Formula & Method & Remark & Diffusion barrier along [1-10] [eV] & Diffusion barrier along [11-1] [eV] & Excess migration barrier over bulk for the easiest direction [eV] & Migration barrier in the easiest direction minus the bulk's, plus the segregation energy [eV] \\
\hline
diffusion of the pair of substitutional Al and a vacancy on Si sites along the (112)[1-10] symmetric tilt grain boundary in C11b WSi2 & PBEsol & not checked against measurements & 2.41 & 2.95 & 1.74 & -0.03 \\